Simulation summary

* CoTaTe2 (space group P21/c): r2SCAN+rVV10 number of 5p electrons per tellurium atom in filled states 4.2, centre of gravity of the occupied Te 5p states with respect to the Fermi energy -3.61 eV
* tetragonal YZrPd6 intermetallic (space group P4/mmm): r²SCAN unscreened intraband plasma energy 4.01 eV, minimum Drude plasma frequency over polarization directions 3.89 eV, lowest plasmon frequency 0.78 eV, transparency bandwidth above the plasmon resonance 0.00 eV, opaque-surface solar absorptance α_sol 48 %, visible light transmission (VLT) through a 10 nm film 9 %
* tetragonal La2MgAl intermetallic (space group P4/mmm): r²SCAN rigidity modulus 21.5 GPa, elastic modulus 54.7 GPa, transverse contraction ratio 0.27, ρ 4.61 g/cc, bulk modulus (K) 39.9 GPa, universal anisotropy 3.1
* trigonal thorium protactinium oxide (ThPa2O6) (space group P-3m1): r²SCAN electric field gradient (EFG) Vzz at thorium nuclei 5.16 ×10²¹ V/m², quadrupole asymmetry parameter for thorium 0.00, Th quadrupolar coupling constant CQ (absolute value) 388 MHz, Th NQR frequency ν_NQR (highest line) 116 MHz